* monoclinic (P21/c) ZrO2 with Ca on 6.25% of the cation sites and compensating vacancies on 3.12% of the O sites, clamped to the polar phase's (001) plane at -2% biaxial strain, in its own lowest orientation, one quasi-random Zr30Ca2O62 cell: r2SCAN+rVV10 (remark: the monoclinic phase is strongly distorted) average bond distance of Ca to its bonded neighbors 2.250 Å